First-principles data

Au2CsP (space group Cmcm, #63) / MACE-MPA-0 (machine-learned potential) / formation enthalpy -0.5 eV per atom
Bi2Y3S (space group P-3m1, #164) / r2SCAN+SOC (remark: doubtful: it includes the strain energy of another functional's geometry) / formation enthalpy -1.4 eV per atom
YSbO3 (space group R3m, #160) / WC (remark: doubtful: it includes the strain energy of another functional's geometry) / formation enthalpy -2.5 eV per atom
ZnRh (space group Pm-3m, #221) / PET-OMAD-S (machine-learned potential) / formation enthalpy -0.4 eV per atom
Ti2ZrSiO8 (space group Cmmm, #65) / N12 (remark: doubtful: it includes the strain energy of another functional's geometry) / formation enthalpy -2.9 eV per atom
Ta2PdS4Se2 (space group C2/m, #12) / r2SCAN+D3(BJ) / formation enthalpy -1.0 eV per atom
MgBa (space group P4/mmm, #123) / rev-vdW-DF2 (remark: doubtful: it includes the strain energy of another functional's geometry) / formation enthalpy -0.1 eV per atom
AlZn2NaSeS3 (space group Cm, #8) / GGA-PBEsol / formation enthalpy -0.9 eV per atom
TiV2Cr (space group P4/mmm) / mBEEF (remark: doubtful: it includes the strain energy of another functional's geometry) / formation enthalpy 0.1 eV per atom
NiCo2Ti2Si4 (space group P-3m1, #164) / r²SCAN / formation enthalpy -0.5 eV per atom
SnTiO3 (space group P21/m) / SevenNet-l3i5 (machine-learned potential) / formation enthalpy -2.3 eV per atom
Ga2MgSe3Te (space group C2, #5) / r²SCAN / formation enthalpy -0.8 eV per atom
Au2AgRbSe2 (space group C2/m, #12) / vdW-DF (remark: doubtful: it relaxed to a cell whose proportions differ from the given one's by over 8%) / formation enthalpy -0.5 eV per atom
Ga4RhSc5 (space group P4/mmm, #123) / r²SCAN / formation enthalpy -0.7 eV per atom
InHg2AgS4 (space group I-42m, #121) / PET-MAD-S 1.6 (machine-learned potential) / formation enthalpy -0.4 eV per atom
TaZr4C4 (space group I4/m, #87) / GGA-PBEsol / formation enthalpy -0.8 eV per atom
SnHgCu2SeS3 (space group Cm, #8) / r²SCAN / formation enthalpy -0.4 eV per atom
ScSiSe3 (space group R-3, #148) / r²SCAN (remark: doubtful: it includes the strain energy of another functional's geometry) / formation enthalpy -1.2 eV per atom
Cu3Ag (space group R-3m, #166) / r²SCAN / formation enthalpy 0.1 eV per atom
SnAu2BaSe2S2 (space group C2, #5) / PET-OMat-S (machine-learned potential) / formation enthalpy -0.7 eV per atom
Cu2PbSr3O6 (space group C2, #5) / vdW-DF-cx (remark: doubtful: it includes the strain energy of another functional's geometry) / formation enthalpy -2.1 eV per atom
Ir2Mg2Sr (space group I4/mmm, #139) / HSE06 (remark: doubtful: it includes the strain energy of another functional's geometry) / formation enthalpy -0.3 eV per atom
ordered Hf0.8Zr0.2Se2 (space group C2/m, #12), ultrathin sheet, layer count 1 / r2SCAN+D3(BJ) / formation enthalpy -1.5 eV per atom
Zr3Pd4Sb4 (space group I-42m) / PET-MAD-S 1.6 (machine-learned potential) / formation enthalpy -0.8 eV per atom
BiZrHf (space group I4mm, #107) / r2SCAN+SOC (remark: doubtful: it includes the strain energy of another functional's geometry) / formation enthalpy -0.2 eV per atom
Y2CuAl3 (space group Cm) / vdW-DF3-opt1 (remark: doubtful: it includes the strain energy of another functional's geometry) / formation enthalpy -0.5 eV per atom
Al2Pt8Rh (space group C2/m, #12) / r2SCAN+SOC (remark: doubtful: it includes the strain energy of another functional's geometry) / formation enthalpy -0.5 eV per atom
HfCu2SeS2 (space group P21/m, #11) / GGA-PBEsol / formation enthalpy -0.8 eV per atom
CuNiLaCa (space group Amm2, #38) / PET-OMat-S (machine-learned potential) / formation enthalpy -0.2 eV per atom
Bi4Sc2Ba3 (space group C2/m, #12) / r²SCAN / formation enthalpy -1.0 eV per atom
RbSbF3Br (space group P-1) / SOGGA (remark: doubtful: it includes the strain energy of another functional's geometry) / formation enthalpy -2.2 eV per atom
Rb2Sb2Al2O7 (space group P-3m1, #164) / GGA-PBEsol / formation enthalpy -2.2 eV per atom